First-principles data

[LMBJ] SrCaGeS4 in Fdd2: directionally averaged hole effective mass (harmonic mean) = 1.116 mₑ
[GGA-PBEsol] RbScTe2 in P6_3/mmc, no. 194: directionally averaged hole effective mass (harmonic mean) = 0.314 mₑ, GH = 19.00 GPa, aggregate Young's modulus Y (VRH) = 47.70 GPa, C11 = 55.38 GPa, C12 = 20.83 GPa
[r²SCAN] Na6AsPS8 in Pm, no. 6 (remark: doubtful): directionally averaged hole effective mass (harmonic mean) = 4.702 mₑ
[rVV10] scandium oxyiodide (ScOI) in C2/m, no. 12: directionally averaged hole effective mass (harmonic mean) = 0.713 mₑ